First-principles data

| Crystal | Symmetry | Functional | Result |
|---|---|---|---|
| CsZnSb | P63/mmc, #194 | PBEsol | elastic tensor component C13 7.73 GPa; elastic tensor component C33 39.26 GPa; elastic tensor component C44 11.99 GPa; polycrystalline Poisson's ratio ν (Hill average) 0.227; isotropic aggregate V_P 3.182 km/s; transverse wave speed c_T in a polycrystalline solid 1.891 km/s |
| KYTe2 | P-3m1, #164 | PBEsol | elastic tensor component C13 16.34 GPa; elastic tensor component C33 56.21 GPa; elastic tensor component C44 17.12 GPa; polycrystalline Poisson's ratio ν (Hill average) 0.257; isotropic aggregate V_P 3.412 km/s; transverse wave speed c_T in a polycrystalline solid 1.951 km/s |
| NiAlPSe | R3m | PBEsol | elastic tensor component C13 72.97 GPa; elastic tensor component C33 93.58 GPa; elastic tensor component C44 9.35 GPa; polycrystalline Poisson's ratio ν (Hill average) 0.410; isotropic aggregate V_P 5.112 km/s; transverse wave speed c_T in a polycrystalline solid 1.998 km/s |
| Pt2CuGa | I4/mmm, #139 | PBEsol | elastic tensor component C13 190.5 GPa; elastic tensor component C33 268.1 GPa; elastic tensor component C44 85.22 GPa; orientationally averaged unscreened plasma frequency 6.982 eV; intraband plasma energy for polarisation parallel to the basal plane 6.111 eV; intraband plasma energy for polarisation parallel to the c axis 8.459 eV |